First-principles data

Calculations on a neutral Ge vacancy (next to 1 Pd and 3 Pt) in PdPtGe4 (space group R-3m, #166) (pure-element reservoirs, 24-atom supercell) with DFT (PBEsol) yield an energy of formation of 0.8 eV.

With PET-MAD-S 1.6 (machine-learned potential), we obtain for a neutral Hf vacancy (site 3 of 3) in Ta2Hf3S2Se8 (space group Cm, #8) (pure-element reservoirs, 30-atom supercell) (remark: doubtful: it includes the strain energy of another functional's geometry) an energy of formation of 5.6 eV.

Calculations on a neutral H vacancy in MnNaCs2H6 (space group P-3m1, #164) (pure-element reservoirs, 30-atom supercell) with r2SCAN meta-GGA yield an energy of formation of 0.6 eV.

Calculations on a neutral Ag vacancy (site 2 of 5) in Ag12CuIn3 (space group P4/mmm) (32-atom cell, from the pure elements) with HSE06 hybrid DFT (remark: doubtful: it includes the strain energy of another functional's geometry) yield an energy of formation of 0.7 eV.